DFT results

When a free-standing (112) film of 8 cation layers cut from tetragonal (P42/nmc) HfO2 (indexed on a 3.6 × 3.6 × 5.2 Å cell, with 1 HCl taken up on each face per 36 Å² cell) is calculated with r2SCAN+rVV10 (remark: not checked against measurements; it may have no barrier to the lower form; only metastable), the change from the bulk in the spacing between cation layers 1 and 2 (counted from the surface, mean of both faces) is -7.5 %, the change from the bulk in the spacing between cation layers 2 and 3 (counted from the surface, mean of both faces) is 3.0 %, the change from the bulk in the spacing between cation layers 3 and 4 (counted from the surface, mean of both faces) is 0.6 % and the change from the bulk in the spacing between cation layers 4 and 5 (counted from the surface, mean of both faces) is -0.7 %.
We ran r2SCAN+rVV10 on an α-In2Se3-type monolayer of In2Se3 (uniform polarization reversal at fixed lattice, starting with the fourfold metal below and sixfold above, s is the path length over all atoms) (remark: not checked against measurements) and found that its electrostatic potential step at s = 1.99 Å (vacuum above minus below) is -0.56 V, its electrostatic potential step at s = 2.31 Å (vacuum above minus below) is -0.30 V and its electrostatic potential step at s = 2.55 Å (vacuum above minus below) is 0.00 V.